Within rev-vdW-DF2, SiClN(C(CH$_{3}$)(NCH(CH$_{3}$)$_{2}$))(CH(CH$_{3}$)$_{2}$)(ad) on the (100) face of CoSi ending in a mixed Co–Si layer is found to have a net adsorbate charge (Bader partitioning of the electron density) of -0.16 e, an adsorption-induced work function change at a coverage of one adsorbate per 1.56 nm² of -1.09 eV and a highest harmonic vibrational frequency of the adsorbate of 3091 cm^-1.
the reaction Rh(cod)* + O* → Rh(cyclo[CH2CH2CHCHCH2CHCHCH])* + OH* on Rh(111) (cod: 1,5-cyclooctadiene) was studied in RPBE//rev-vdW-DF2 (remark: this method puts whole depositions too far uphill), where its Δ$_{r}$E for separately adsorbed species equals 0.49 eV.